DFT results

Q: What does rev-vdW-DF2 give for the band of the Si-O stretch of O bonded to Ru and Si (one mode per cell) at the reacting site before the step O-Ru(EtCp)* + N2H4 → O-Ru(NHNH2)* + EtCpH (earlier: Ru(EtCp)(dmpd) binds at O-H and loses dmpd as Hdmpd; dmpd = 2,4-dimethylpentadienyl) on SiO₂(101) (α-cristobalite, 4.9 single silanols/nm²) (cell covering 1.6 square nanometres) (remark: not checked against measurements)?
A: The infrared band strength per cell for out-of-plane polarisation is 230 km/mol.

Q: What does r2SCAN+rVV10 give for the band of the bend of NH bonded to two Si (the highest in wavenumber of 3 such; one mode per cell) at the reacting site after the step N-H* + B2H6 → N-B2H5* + H2 on β-Si₃N₄(0001) with NH₂ and NH coverages of 6.0 and 6.0 nm⁻² (cell covering 1.5 square nanometres) (remark: not checked against measurements; the product may have lower forms)?
A: The infrared band strength per cell for out-of-plane polarisation is 12 km/mol.

Q: What does DFT (PBEsol) give for the band of the Si-Cl stretch of Cl bonded to Si (one mode per cell) at the reacting site before the step Cl* + H* → HCl(g) (at the two atoms of one dimer (Si-Cl and Si-H)) on otherwise uncovered (001) face of silicon in its 2×1 reconstruction (cell covering 2.4 square nanometres) (remark: not checked against measurements)?
A: The infrared band strength per cell for out-of-plane polarisation is 21 km/mol.